We ran r²SCAN on substitutional S on the O site adjacent to substitutional In on the Hf site in monoclinic hafnium oxide (P21/c) (net charge +3, at the O lattice position having 4 Hf atoms 2.14 to 2.25 Å away) (remark: such values missed their lab check) and found that its O 1s binding energy shift relative to defect-free bulk in the initial-state approximation (single atom 3.0 Å from the defect centre) is 1.01 eV, its O 1s binding energy shift relative to defect-free bulk in the initial-state approximation (single atom 3.5 Å from the defect centre) is 0.73 eV, its O 1s binding energy shift relative to defect-free bulk in the initial-state approximation (single atom 3.6 Å from the defect centre) is 0.91 eV, its O 1s binding energy shift relative to defect-free bulk in the initial-state approximation (single atom 3.9 Å from the defect centre) is 0.67 eV, its O 1s binding energy shift relative to defect-free bulk in the initial-state approximation (single atom 4.0 Å from the defect centre) is 0.86 eV and its O 1s binding energy shift relative to defect-free bulk in the initial-state approximation (single atom 4.7 Å from the defect centre) is 0.78 eV.